Calculated properties

Q: What does LDA (VWN) give for Fe$_5$Co$_3$PtNi in Amm2?
A: The magnetization M is 1.7 μB/atom.